First-principles data

## a-In-Nb-O (In:Nb = 5:1) containing an H_i defect, q = +1, O–H group with O–In = 2.25, 2.31, 2.38 Å and H···O = 2.07 Å to the next O
r2SCAN meta-GGA results
remark: a learned potential made the glass; this method's wavenumbers just missed their lab check
harmonic O-H stretch wavenumber: 3508 cm-1
O-H bond length: 0.978 Å
Bader charge of H: 0.58 e

## O vacancy with added H near the amorphous Al2O3/amorphous InGaZn4O7 interface, in the amorphous Al2O3, 0.4 Å away from interface 2
r2SCAN meta-GGA results
remark: one site in one model; the passivant doesn't stay bonded at the defect; this method missed its lab check
harmonic O-H stretch wavenumber (charge state +3): 3115 cm-1
anharmonic O-H stretch wavenumber (charge state +3): 2749 cm-1
harmonic O-D stretch wavenumber (charge state +3): 2268 cm-1
anharmonic O-D stretch wavenumber (charge state +3): 2078 cm-1

## a-In-W-O (In:W = 5:1) containing an H_i defect, q = -1, O–H group with O–In = 2.16, 2.18, 2.40 Å and H···O = 1.92 Å to the next O
r2SCAN meta-GGA results
remark: a learned potential made the glass; this method's wavenumbers just missed their lab check
harmonic O-H stretch wavenumber: 3570 cm-1
O-H bond length: 0.976 Å
Bader charge of H: 0.61 e

## interstitial H in amorphous In-Hf-Zn-O with an In:Hf:Zn atomic ratio of 3:1:2, charge state q = -1, hydroxyl with r(O–Zn) = 1.98 Å, r(O–In) = 2.10, 2.27 Å and r(H···O) = 1.86 Å to the next O
r2SCAN meta-GGA results
remark: a learned potential made the glass; this method's wavenumbers just missed their lab check
harmonic O-H stretch wavenumber: 3452 cm-1
O-H bond length: 0.978 Å
Bader charge of H: 0.59 e